compound  space group  case  theory  remark  result
RhRu4(10-11)  P-3m1  9.3 Å thick layer  DFT-PBEsol  -  D(E) averaged from about 0.2 eV below to about 0.2 eV above EF 1.287 states/eV per atom
Ti2CO(110)  I41/amd  4.5 Å thick layer  hybrid DFT (HSE06)  -  D(E) averaged from about 0.2 eV below to about 0.2 eV above EF 0.310 states/eV per atom
RuNiAl  Cmcm  (001) surface, 3.8 Å film  DFT-PBEsol  -  D(E) averaged from about 0.2 eV below to about 0.2 eV above EF 1.159 states/eV per atom; spin polarization near the Fermi level 20.99 %; largest single-site spin moment (m_max) 0.746 μ_B
CaRuCuSi2  -  (100) film, about 8 Å thick  BLYP  -  D(E) averaged from about 0.2 eV below to about 0.2 eV above EF 0.611 states/eV per atom
Ga2Ag7Au2(010)  C2/m  8.0 Å thick layer  hybrid DFT (HSE06)  doubtful  D(E) averaged from about 0.2 eV below to about 0.2 eV above EF 0.290 states/eV per atom
ordered Mg2.5Zn0.5Ga2  P4/mmm  -  HISS  -  D(E) averaged from about 0.2 eV below to about 0.2 eV above EF 0.282 states/eV per atom
Ru5V4Zr(110)  P4/mmm  4.2 Å thick layer  hybrid DFT (HSE06)  doubtful  D(E) averaged from about 0.2 eV below to about 0.2 eV above EF 0.672 states/eV per atom
AuMg2Ba(11-20)  R3m  9.6 Å thick layer  DFT (r2SCAN)  -  D(E) averaged from about 0.2 eV below to about 0.2 eV above EF 0.762 states/eV per atom